DFT results

Pd₂V₂Mg (I4/mmm, no. 139) was studied in PBEsol (remark: the magnetic order is undecided), where its magnetization M equals 0.20 Bohr magnetons per atom.
a Na₃K₂SiP₃(101̄) slab (P2₁/c, no. 14) was studied in r2SCAN, where its surface energy γ equals 0.42 J/m2.